Relaxed structures from a DFT study of these cases:
- As on Ga's site with added H near the interface of Al2O3 on cation-terminated In0.5Ga0.5As(001)
- As on Ga's site near the interface of Al2O3 on cation-terminated In0.5Ga0.5As(001)

They can include metastable forms and reference structures, such as a clean host or a free molecule. Learned potentials proposed many of the starting structures, and made any amorphous part.

A periodic cell (Al58As49Ga27H3In28O98, charge +2, net moment 1 μB), relaxed in r2SCAN:
263
Lattice="11.849 0 0 0 11.7451 0 0.4268 0.5867 31.418" pbc="T T T"
In 0.479 0.113 0.016
Ga 9.129 3.13 0.066
O 7.893 10.609 0.107
Ga 2.672 3.298 0.193
In 11.476 6.605 0.244
In 6.138 0.056 0.422
Ga 2.931 9.17 0.842
Ga 8.999 9.291 0.797
As 4.401 4.737 1.497
As 7.662 1.809 1.621
As 10.291 4.708 1.631
As 7.552 7.478 1.681
As 1.723 1.648 1.799
As 1.578 7.465 1.823
As 10.571 10.788 1.864
As 4.447 10.629 2
In 5.935 3.241 3.019
In 0.113 3.23 3.051
Ga 9.015 0.369 3.159
Ga 3.14 6.078 3.169
Ga 8.918 6.106 3.152
In 6.017 8.936 3.233
In 0.107 9.121 3.28
Ga 3.035 0.345 3.382
As 1.728 4.624 4.62
As 7.503 4.697 4.615
As 10.336 7.546 4.628
As 7.677 10.511 4.576
As 4.494 1.807 4.716
As 10.36 1.819 4.657
As 4.358 7.594 4.723
As 1.704 10.544 4.782
Ga 9.232 3.572 5.849
In 5.977 11.848 6.028
In 0.162 6.149 6.084
Ga 8.974 9.016 6.062
In 0.085 0.323 6.16
Ga 3.063 3.215 6.156
In 5.989 6.16 6.18
Ga 3.033 9.066 6.214
H 8.419 2.246 7.195
As 10.383 10.431 7.531
As 1.697 1.757 7.636
As 4.411 4.671 7.638
As 10.379 4.734 7.641
As 1.688 7.587 7.65
As 7.607 7.642 7.61
As 4.399 10.538 7.653
As 7.321 1.446 7.928
Ga 3.037 0.28 9.108
In 11.944 3.202 9.111
Ga 3.054 6.131 9.105
Ga 8.97 6.201 9.083
In 11.944 9.041 9.124
In 5.985 9.059 9.101
As 9.021 11.902 9.241
In 5.921 3.301 9.265
As 4.354 1.742 10.623
As 1.655 4.716 10.581
As 7.642 4.744 10.582
As 4.415 7.578 10.592
As 10.345 7.588 10.597
As 1.656 10.565 10.558
As 10.371 1.801 10.713
As 7.558 10.492 10.684
Ga 2.998 3.253 12.049
Ga 3.002 9.056 11.991
In 6.018 0.374 12.117
Ga 8.964 3.31 12.114
In 6.04 6.171 12.123
In 11.947 6.157 12.131
Ga 9.004 9.012 12.108
In 11.968 0.235 12.152
As 4.392 10.51 13.379
As 1.645 1.849 13.531
As 7.63 1.852 13.545
As 4.408 4.67 13.509
As 10.318 10.494 13.544
As 10.37 4.683 13.609
As 7.648 7.603 13.62
As 1.669 7.673 13.573
Ga 3.08 0.295 14.774
Ga 8.996 0.315 14.934
In 5.986 9.166 14.942
Ga 3.056 6.147 14.96
In 5.954 3.229 15.07
Ga 9.024 6.102 15.13
In 11.814 9.002 15.126
In 11.925 3.237 15.176
As 1.619 10.727 16.22
As 7.46 10.797 16.328
As 4.502 1.477 16.355
As 4.502 7.58 16.402
As 10.375 1.586 16.533
As 1.78 4.737 16.51
As 7.65 4.568 16.557
As 10.386 7.459 16.73
Ga 2.912 9.082 17.427
Ga 8.766 9.146 17.52
Ga 3.077 2.925 17.644
In 6.426 6.472 17.823
Ga 8.887 2.836 18.036
In 0.447 0.486 18.056
O 1.526 8.04 18.147
In 6.093 0.416 18.326
In 0.539 6.209 18.354
O 7.378 8.201 18.395
O 1.622 2.146 18.582
O 7.867 1.51 18.935
O 4.353 3.353 18.937
H 9.661 3.742 19.025
O 2.82 10.054 19.091
O 8.756 10.201 19.129
O 3.37 6.039 19.507
O 4.333 0.726 19.594
Al 1.362 9.014 19.596
O 5.742 10.287 19.673
O 0.75 4.636 19.778
Al 4.586 4.858 19.79
O 6.076 5.855 19.796
Al 7.235 9.328 19.777
O 11.505 9.349 19.824
O 11.688 11.774 19.974
Al 1.169 2.966 20.081
Al 10.209 10.664 20.14
Al 4.051 10.813 20.155
O 11.823 6.972 20.471
Al 4.395 2.264 20.584
Al 8.039 1.487 20.762
O 11.479 2.516 20.81
O 6.296 2.212 20.895
O 2.289 8.338 20.942
Al 3.119 6.83 21
O 9.601 0.505 21.122
O 2.625 2.942 21.086
O 7.215 8.231 21.199
Al 0.487 5.526 21.266
Al 11.026 8.354 21.335
O 4.777 4.037 21.371
Al 6.224 6.732 21.37
O 9.61 9.557 21.414
O 8.588 3.112 21.499
Al 11.444 0.871 21.657
O 3.219 10.627 21.8
Al 10.317 3.301 21.94
Al 6.732 3.701 21.909
O 7.367 11.93 21.917
O 2.153 5.675 21.999
O 4.574 6.939 21.985
O 4.328 1.204 22.167
O 10.984 4.92 22.237
O 1.278 0.934 22.386
Al 3.096 4.088 22.437
O 6.953 5.449 22.358
O 9.921 7.402 22.464
Al 8.52 8.565 22.499
O 0.363 9.067 22.513
Al 2.182 9.257 22.47
Al 6.008 1.094 22.61
Al 9 11.498 22.814
Al 2.899 12.11 22.82
O 10.883 11.453 23.044
O 11.038 2.311 23.231
O 6.539 2.705 23.358
Al 10.303 6.043 23.491
O 1.63 3.754 23.602
O 2.907 8.103 23.632
O 4.187 4.751 23.696
O 8.574 9.971 23.676
Al 1.079 2.066 23.792
Al 3.833 6.562 23.803
O 7.63 7.692 23.83
Al 11.832 10.23 23.816
O 8.849 1.181 23.948
Al 7.294 5.993 24.046
O 1.819 10.339 24.067
O 8.976 5.18 24.235
O 6.186 0.467 24.375
O 2.826 1.292 24.356
O 11.785 6.369 24.432
Al 7.344 1.787 24.607
Al 1.212 5.114 24.724
O 5.314 6.804 24.729
Al 10.341 1.668 24.882
Al 8.2 8.938 25.097
Al 2.43 8.986 25.096
O 12.119 1.455 25.228
Al 5.069 4.641 25.235
O 6.829 4.78 25.248
O 11.047 9.55 25.233
O 2.662 5.942 25.254
O 6.38 9.541 25.392
O 9.497 7.559 25.547
Al 8.564 4.135 25.697
Al 11.432 7.77 25.698
O 10.26 3.346 25.768
Al 6.098 11.22 25.843
Al 3.721 1.456 25.876
Al 5.423 8.154 25.886
O 4.658 3.017 25.964
O 7.848 2.518 26.082
O 1.274 8.312 26.214
O 3.757 8.754 26.215
O 1.062 4.302 26.304
O 9.776 12.234 26.258
O 4.595 11.796 26.543
O 8.617 9.69 26.701
Al 10.309 10.498 26.69
Al 0.765 1.042 26.832
O 4.563 5.348 26.904
Al 2.649 5.1 27.013
Al 9.402 6.638 27.045
O 11.166 6.56 27.041
O 2.421 1.482 27.119
Al 11.443 3.658 27.071
O 6.596 7.466 27.081
O 12.119 11.169 27.055
O 8.76 5.022 27.25
O 6.967 12.039 27.198
Al 8.484 1.254 27.346
Al 2.624 8.088 27.589
Al 4.887 3.654 27.73
O 11.583 2.068 27.869
O 1.948 6.443 27.983
Al 7.658 8.816 28.033
Al 5.624 6.319 28.115
O 3.13 3.803 28.21
O 10.845 9.438 28.205
Al 5.43 12.098 28.336
Al 12.135 6.196 28.43
O 4.19 7.554 28.405
O 4.941 2.085 28.472
O 8.867 2.638 28.547
O 6.304 4.597 28.473
O 8.888 7.443 28.464
O 6.096 9.702 28.458
Al 12.228 10.41 28.61
Al 3.109 1.946 28.743
Al 8.049 4.193 28.701
O 11.764 4.489 28.676
O 1.975 9.515 28.689
O 9.248 12.018 28.793
O 3.73 11.896 29.146
Al 10.538 1.425 29.196
Al 10.019 8.457 29.448
Al 5.214 8.555 29.426
O 8.463 9.473 29.537
O 6.201 7.097 29.741
O 11.455 7.165 29.671
O 11.752 11.774 29.707
Al 3.041 10.464 29.751
Al 8.079 11.135 29.756
O 6.531 12.02 29.817
O 1.759 2.135 29.927
Al 0.656 3.529 29.993
O 8.349 4.73 30.424
O 10.915 2.668 30.567
O 4.198 9.374 30.584
H 4.181 3.269 30.677
O 1.494 4.641 31.066
O 10.502 8.808 31.173
O 2.151 10.771 31.244
In 6.975 6.19 31.399

A periodic cell (Al58As49Ga27H3In28O98, charge +2, net moment 1 μB), relaxed in r2SCAN:
263
Lattice="11.849 0 0 0 11.7451 0 0.4268 0.5867 31.418" pbc="T T T"
In 0.496 0.083 0.031
Ga 9.122 3.076 0.051
O 7.918 10.573 0.111
Ga 2.67 3.262 0.21
In 11.469 6.559 0.248
In 6.178 0.043 0.422
Ga 2.949 9.136 0.836
Ga 9.007 9.244 0.818
As 4.417 4.69 1.503
As 10.304 4.624 1.598
As 7.683 1.781 1.652
As 7.57 7.413 1.712
As 1.731 1.619 1.825
As 1.6 7.418 1.797
As 10.581 10.752 1.873
As 4.486 10.596 1.963
In 0.086 3.171 3.099
In 5.953 3.228 3.065
Ga 8.91 5.937 3.14
Ga 9.05 0.334 3.203
Ga 3.153 6.041 3.163
In 6.044 8.924 3.235
In 0.136 9.073 3.259
Ga 3.112 0.314 3.357
As 10.357 7.399 4.495
As 1.737 4.587 4.611
As 7.678 10.495 4.607
As 4.529 1.763 4.747
As 10.325 1.815 4.719
As 7.551 4.58 4.696
As 4.384 7.566 4.704
As 1.785 10.506 4.709
Ga 8.984 8.828 5.89
In 0.154 0.295 6.034
In 0.153 6.092 6.076
In 6.108 0.189 6.165
Ga 3.064 3.182 6.159
Ga 8.988 3.238 6.208
In 6.009 6.115 6.154
Ga 3.085 9.056 6.194
As 10.674 10.064 7.118
As 1.65 1.745 7.632
As 4.405 4.667 7.629
As 10.345 4.734 7.625
As 1.737 7.543 7.609
As 7.612 7.638 7.584
As 4.413 10.578 7.638
As 7.571 1.8 7.742
H 9.691 10.864 7.957
Ga 3.028 0.302 9.098
In 11.922 3.257 9.1
Ga 3.092 6.142 9.095
Ga 8.974 6.207 9.083
In 0.149 8.981 9.081
In 6.047 9.147 9.075
In 5.959 3.285 9.193
As 8.997 0.495 9.316
As 1.602 10.607 10.527
As 4.338 1.804 10.589
As 1.641 4.77 10.572
As 7.583 4.803 10.581
As 4.423 7.666 10.554
As 10.304 7.668 10.579
As 7.545 10.701 10.649
As 10.288 1.967 10.776
Ga 2.987 3.308 12.034
Ga 2.972 9.113 11.969
In 11.908 0.302 12.113
In 5.955 0.447 12.133
In 11.912 6.226 12.107
In 6.006 6.25 12.113
Ga 8.966 9.146 12.067
Ga 8.89 3.452 12.179
As 4.341 10.57 13.377
As 1.608 1.901 13.498
As 4.387 4.732 13.5
As 10.292 10.569 13.544
As 7.588 1.915 13.555
As 10.344 4.785 13.632
As 1.648 7.721 13.555
As 7.629 7.692 13.585
Ga 3.029 0.349 14.775
Ga 8.964 0.384 14.948
In 5.953 9.225 14.925
Ga 3.031 6.195 14.962
In 5.923 3.294 15.081
Ga 8.997 6.201 15.142
In 11.791 9.05 15.109
In 11.901 3.292 15.162
As 1.585 10.769 16.222
As 4.479 1.521 16.338
As 7.43 10.842 16.325
As 4.483 7.632 16.392
As 10.355 1.652 16.534
As 1.765 4.769 16.507
As 7.63 4.631 16.553
As 10.376 7.525 16.737
Ga 2.89 9.125 17.424
Ga 8.743 9.193 17.526
Ga 3.061 2.951 17.652
In 6.395 6.519 17.83
Ga 8.865 2.888 18.049
In 0.416 0.522 18.058
O 1.517 8.07 18.148
In 6.081 0.447 18.335
In 0.553 6.231 18.377
O 7.363 8.238 18.4
O 1.609 2.168 18.583
O 7.863 1.54 18.934
O 4.345 3.371 18.937
H 9.623 3.802 19.041
O 2.81 10.082 19.093
O 8.742 10.236 19.135
O 3.353 6.048 19.51
O 4.322 0.745 19.586
Al 1.358 9.041 19.602
O 5.734 10.311 19.683
O 0.742 4.645 19.787
Al 4.577 4.873 19.795
O 6.061 5.877 19.796
Al 7.227 9.354 19.794
O 11.499 9.361 19.832
O 11.68 11.787 19.974
Al 1.16 2.976 20.09
Al 10.203 10.677 20.147
Al 4.044 10.832 20.16
O 11.815 6.977 20.47
Al 4.39 2.277 20.587
Al 8.035 1.494 20.765
O 11.469 2.525 20.813
O 6.29 2.218 20.894
O 2.284 8.348 20.94
Al 3.108 6.837 21.007
O 9.596 0.512 21.126
O 2.62 2.947 21.087
O 7.204 8.242 21.204
Al 0.474 5.532 21.277
Al 11.02 8.361 21.337
O 4.771 4.044 21.37
Al 6.216 6.74 21.378
O 9.598 9.56 21.41
O 8.581 3.115 21.506
Al 11.437 0.881 21.667
O 3.214 10.63 21.802
Al 6.727 3.703 21.916
O 7.361 11.929 21.91
Al 10.309 3.307 21.95
O 2.143 5.679 22.003
O 4.565 6.938 21.988
O 4.324 1.202 22.161
O 10.973 4.925 22.246
O 1.276 0.937 22.385
Al 3.086 4.092 22.44
O 6.943 5.452 22.36
O 9.92 7.406 22.464
Al 8.515 8.564 22.501
O 0.36 9.067 22.513
Al 2.179 9.258 22.475
Al 6.002 1.088 22.61
Al 8.996 11.495 22.814
Al 2.895 12.111 22.821
O 10.88 11.447 23.042
O 11.034 2.304 23.23
O 6.531 2.698 23.359
Al 10.289 6.051 23.505
O 1.624 3.752 23.601
O 2.903 8.099 23.632
O 4.183 4.744 23.699
O 8.573 9.969 23.677
Al 1.079 2.063 23.797
Al 3.832 6.557 23.815
O 7.635 7.687 23.83
Al 11.828 10.226 23.82
O 8.845 1.176 23.944
Al 7.274 5.994 24.056
O 1.815 10.334 24.07
O 8.965 5.175 24.237
O 6.183 0.456 24.37
O 2.825 1.287 24.357
O 11.783 6.366 24.432
Al 7.339 1.778 24.607
Al 1.207 5.111 24.728
O 5.326 6.805 24.719
Al 10.337 1.657 24.885
Al 8.204 8.929 25.099
Al 2.429 8.981 25.099
O 12.118 1.44 25.226
Al 5.068 4.603 25.233
O 6.822 4.763 25.246
O 11.046 9.54 25.233
O 2.658 5.938 25.253
O 6.386 9.53 25.39
O 9.504 7.544 25.543
Al 8.562 4.123 25.696
Al 11.435 7.761 25.704
O 10.262 3.335 25.766
Al 6.101 11.207 25.839
Al 3.723 1.431 25.88
Al 5.428 8.145 25.889
O 4.663 2.987 25.962
O 7.849 2.506 26.077
O 1.275 8.303 26.216
O 3.76 8.741 26.211
O 1.064 4.286 26.302
O 9.775 12.22 26.253
O 4.597 11.772 26.539
O 8.622 9.673 26.701
Al 10.31 10.485 26.696
Al 0.77 1.022 26.829
O 4.563 5.323 26.891
Al 2.652 5.079 27.014
O 11.171 6.54 27.038
Al 9.407 6.619 27.042
O 2.424 1.457 27.121
Al 11.445 3.637 27.073
O 6.604 7.445 27.072
O 12.119 11.151 27.055
O 8.758 5.007 27.248
O 6.972 12.025 27.192
Al 8.487 1.243 27.349
Al 2.631 8.067 27.586
Al 4.889 3.63 27.73
O 11.586 2.044 27.863
O 1.951 6.424 27.981
Al 7.664 8.796 28.032
Al 5.63 6.297 28.106
O 3.134 3.779 28.206
O 10.851 9.413 28.204
Al 5.444 12.075 28.341
Al 12.139 6.172 28.429
O 4.199 7.529 28.391
O 6.098 9.68 28.447
O 4.947 2.062 28.47
O 8.847 2.618 28.543
O 6.301 4.578 28.465
O 8.894 7.422 28.46
Al 0.391 10.38 28.605
Al 3.115 1.919 28.748
Al 8.044 4.174 28.699
O 11.77 4.464 28.677
O 1.987 9.493 28.683
O 9.267 11.994 28.787
O 3.743 11.872 29.147
Al 10.574 1.374 29.2
Al 10.025 8.431 29.45
Al 5.222 8.529 29.417
O 8.469 9.45 29.532
O 6.209 7.073 29.733
O 11.46 7.141 29.669
Al 3.05 10.44 29.75
O 11.774 11.738 29.71
Al 8.104 11.112 29.762
O 6.557 11.999 29.814
O 1.761 2.103 29.924
Al 0.659 3.499 29.995
O 8.345 4.698 30.423
O 10.921 2.624 30.555
O 4.206 9.345 30.573
H 4.171 3.231 30.684
O 1.498 4.609 31.067
O 10.5 8.769 31.178
O 2.165 10.742 31.245
In 6.975 6.165 31.399

A periodic cell (Al58As49Ga27H3In28O98, charge +2, net moment 1 μB), relaxed in r2SCAN:
263
Lattice="11.849 0 0 0 11.7451 0 0.4268 0.5867 31.418" pbc="T T T"
In 0.485 0.109 0.015
Ga 9.119 3.105 0.07
O 7.884 10.579 0.114
Ga 2.666 3.289 0.209
In 11.468 6.585 0.246
In 6.157 0.063 0.423
Ga 2.924 9.157 0.839
Ga 8.982 9.255 0.809
As 4.4 4.723 1.507
As 10.274 4.694 1.625
As 7.671 1.798 1.653
As 7.552 7.437 1.723
As 1.706 1.643 1.816
As 1.571 7.452 1.822
As 10.564 10.768 1.846
As 4.457 10.617 1.971
In 0.088 3.242 3.058
In 5.942 3.252 3.054
Ga 9.041 0.333 3.18
Ga 8.897 6.026 3.198
Ga 3.136 6.072 3.169
In 6.014 8.936 3.234
In 0.072 9.096 3.264
Ga 3.074 0.337 3.351
As 1.722 4.623 4.625
As 10.325 7.509 4.621
As 7.645 10.523 4.594
As 4.495 1.792 4.724
As 10.311 1.858 4.671
As 7.543 4.597 4.691
As 4.364 7.584 4.719
As 1.752 10.482 4.729
In 0.388 0.592 5.858
Ga 8.871 8.921 5.997
In 6.052 0.206 6.118
In 0.128 6.11 6.099
In 5.985 6.107 6.146
Ga 3.094 3.242 6.156
Ga 8.979 3.251 6.196
Ga 3.079 9.063 6.231
H 10.723 11.372 6.905
As 10.348 4.71 7.63
As 1.693 7.58 7.623
As 7.571 7.587 7.618
As 4.433 10.565 7.644
As 1.733 1.81 7.688
As 7.556 1.771 7.655
As 4.411 4.684 7.655
As 10.128 10.217 7.724
Ga 3.079 0.282 9.113
In 11.914 3.252 9.126
Ga 3.057 6.148 9.107
Ga 8.983 6.172 9.091
In 6.001 9.078 9.097
As 8.961 0.314 9.191
In 5.985 3.258 9.178
In 0.175 9.021 9.164
As 4.386 1.774 10.596
As 1.66 4.737 10.587
As 7.616 4.749 10.581
As 4.418 7.604 10.588
As 10.343 7.606 10.588
As 1.671 10.604 10.571
As 7.567 10.572 10.637
As 10.349 1.824 10.713
Ga 3.017 3.273 12.033
Ga 3.009 9.072 11.998
In 6.016 0.395 12.11
Ga 8.942 3.341 12.117
In 6.035 6.189 12.117
In 11.941 6.175 12.133
Ga 9.008 9.062 12.078
In 11.95 0.261 12.152
As 4.395 10.533 13.378
As 1.651 1.87 13.513
As 7.626 1.867 13.548
As 4.41 4.688 13.51
As 10.315 10.514 13.546
As 10.366 4.699 13.608
As 7.65 7.638 13.592
As 1.668 7.689 13.572
Ga 3.075 0.313 14.768
Ga 8.992 0.335 14.937
In 5.989 9.182 14.935
Ga 3.055 6.161 14.96
In 5.952 3.245 15.073
Ga 9.021 6.13 15.118
In 11.813 9.016 15.125
In 11.929 3.252 15.168
As 1.618 10.741 16.217
As 7.46 10.809 16.329
As 4.501 1.489 16.351
As 4.503 7.595 16.397
As 10.378 1.604 16.53
As 1.782 4.748 16.509
As 7.652 4.588 16.551
As 10.387 7.473 16.728
Ga 2.911 9.094 17.424
Ga 8.765 9.156 17.52
Ga 3.077 2.932 17.643
In 6.423 6.483 17.822
Ga 8.888 2.849 18.035
In 0.445 0.496 18.054
O 1.527 8.049 18.145
In 6.094 0.424 18.325
In 0.545 6.215 18.357
O 7.378 8.21 18.394
O 1.623 2.152 18.581
O 7.871 1.52 18.933
O 4.355 3.357 18.936
H 9.655 3.758 19.027
O 2.822 10.061 19.091
O 8.758 10.207 19.13
O 3.37 6.041 19.507
O 4.335 0.73 19.592
Al 1.365 9.021 19.596
O 5.744 10.292 19.675
O 0.751 4.638 19.779
Al 4.588 4.862 19.79
O 6.076 5.86 19.794
Al 7.237 9.334 19.78
O 11.508 9.351 19.827
O 11.689 11.777 19.972
Al 1.17 2.968 20.082
Al 10.211 10.666 20.141
Al 4.054 10.817 20.155
O 11.823 6.973 20.469
Al 4.397 2.267 20.583
Al 8.042 1.488 20.761
O 11.481 2.517 20.811
O 6.298 2.213 20.895
O 2.291 8.34 20.941
Al 3.12 6.832 21.001
O 9.604 0.506 21.122
O 2.627 2.943 21.085
O 7.216 8.233 21.2
Al 0.487 5.527 21.267
Al 11.028 8.355 21.335
O 4.779 4.039 21.37
Al 6.225 6.733 21.37
O 9.611 9.558 21.414
O 8.59 3.112 21.501
Al 11.447 0.872 21.657
O 3.221 10.628 21.8
Al 10.319 3.301 21.942
Al 6.735 3.701 21.91
O 7.369 11.929 21.916
O 2.154 5.676 21.999
O 4.576 6.939 21.986
O 4.331 1.205 22.166
O 10.985 4.92 22.238
O 1.281 0.934 22.386
Al 3.096 4.088 22.437
O 6.954 5.449 22.357
O 9.924 7.402 22.464
Al 8.522 8.564 22.499
O 0.366 9.065 22.514
Al 2.185 9.257 22.471
Al 6.01 1.092 22.609
Al 9.003 11.496 22.813
Al 2.901 12.111 22.819
O 10.886 11.451 23.043
O 11.04 2.31 23.232
O 6.542 2.702 23.358
Al 10.303 6.043 23.493
O 1.632 3.753 23.602
O 2.909 8.101 23.632
O 4.189 4.749 23.696
O 8.576 9.97 23.676
Al 1.08 2.064 23.793
Al 3.836 6.56 23.804
O 7.633 7.69 23.83
Al 11.834 10.228 23.817
O 8.852 1.177 23.949
Al 7.294 5.992 24.047
O 1.82 10.336 24.068
O 8.977 5.177 24.236
O 6.187 0.463 24.374
O 2.828 1.29 24.357
O 11.787 6.367 24.432
Al 7.346 1.783 24.607
Al 1.213 5.112 24.725
O 5.318 6.802 24.728
Al 10.342 1.665 24.884
Al 8.203 8.935 25.097
Al 2.432 8.983 25.096
O 12.121 1.451 25.229
Al 5.071 4.635 25.235
O 6.83 4.775 25.248
O 11.048 9.546 25.233
O 2.663 5.939 25.254
O 6.382 9.537 25.393
O 9.5 7.555 25.547
Al 8.565 4.13 25.698
Al 11.435 7.766 25.698
O 10.262 3.342 25.768
Al 6.099 11.216 25.842
Al 3.723 1.451 25.878
Al 5.426 8.15 25.887
O 4.66 3.011 25.964
O 7.849 2.513 26.082
O 1.276 8.308 26.214
O 3.76 8.75 26.215
O 1.064 4.298 26.305
O 9.777 12.229 26.261
O 4.597 11.791 26.543
O 8.619 9.684 26.701
Al 10.311 10.493 26.692
Al 0.768 1.037 26.833
O 4.565 5.343 26.902
Al 2.652 5.094 27.012
Al 9.405 6.631 27.043
O 11.169 6.553 27.039
O 2.422 1.477 27.121
Al 11.445 3.652 27.072
O 6.599 7.461 27.081
O 12.121 11.164 27.055
O 6.969 12.034 27.198
Al 8.485 1.25 27.349
O 8.762 5.016 27.251
Al 2.628 8.082 27.588
Al 4.89 3.649 27.73
O 11.585 2.062 27.869
O 1.952 6.438 27.983
Al 7.661 8.809 28.032
Al 5.627 6.314 28.116
O 3.133 3.798 28.211
O 10.848 9.432 28.206
Al 5.435 12.095 28.338
Al 12.139 6.19 28.428
O 4.194 7.548 28.404
O 4.943 2.081 28.472
O 8.865 2.632 28.547
O 6.305 4.592 28.472
O 8.891 7.434 28.463
O 6.1 9.696 28.463
Al 12.232 10.402 28.608
Al 3.111 1.942 28.745
Al 8.05 4.187 28.703
O 11.766 4.483 28.678
O 1.98 9.51 28.686
O 9.249 12.011 28.798
O 3.735 11.891 29.148
Al 10.545 1.412 29.197
Al 10.021 8.447 29.448
Al 5.218 8.547 29.428
O 8.467 9.464 29.535
O 6.203 7.089 29.745
O 11.463 7.161 29.669
Al 3.044 10.458 29.749
O 11.757 11.765 29.706
Al 8.081 11.124 29.76
O 6.539 12.02 29.818
O 1.759 2.13 29.927
Al 0.654 3.523 29.997
O 8.345 4.714 30.43
O 10.915 2.655 30.567
O 4.196 9.363 30.584
H 4.17 3.253 30.69
O 1.489 4.633 31.074
O 10.487 8.781 31.18
O 2.151 10.764 31.241
In 6.971 6.18 31.407
